First-principles data

Crystal & Case & Method & Remark & Result \\
\hline
bare silicon (001) surface with a 2×1 reconstruction & band of the bend of SiH bonded to three Si (the lower in wavenumber of 2 such; one mode per cell) at the reacting site after the step BH3(g) → BH2* + H* (at the two atoms of one dimer (bare Si and bare Si)), cell covering 2.4 square nanometres & rev-vdW-DF2 & the product may have lower forms & harmonic frequency 539 1/cm \\
amorphous SiO$_{2}$ slab bearing 1.4 free OH groups per square nanometer & recoil ejection of OH from the surface, OH launched as a whole along the outward normal, its O having 1 bond to surface Si and lying 0.11 Å below the outermost atom, 1.45 nm² surface cell, T = 0 K & r²SCAN & not checked against measurements; a learned potential made the glass & single-point removal energy of neutral OH with no geometry optimization 5.85 eV \\